Calculated properties

Task: estimate the HSE06@PBE result for the Na2LiGa3S3Se3(10-10) surface (space group P31m, no. 157) (d_slab = 16.7 Å) (remark: doubtful: the cells may differ in a second way, such as a distortion that only some of them made, so their differences needn't come from the stated change).
Answer: calculated Eg 2.70 eV

Task: estimate the GGA-PBEsol result for cadmoselite (CdSe).
Answer: calculated Eg 0.53 eV
Measurements on it find a band gap of 1.8 eV (0 K).